When the (001) surface of Re7MnB16 in Pmma is calculated with PET-MAD, on structures that it relaxed and DFT didn't (remark: on (001), next to B and Mn), the dissociation barrier of adsorbed CO (MLIP, on MLIP-relaxed structures) is 2.10 eV, the MLIP transition-state energy for CO dissociation on MLIP-relaxed structures is -0.58 eV and the CO dissociation final-state energy E_FS (adjacent fragments, ML potential energies and geometries) is -0.97 eV.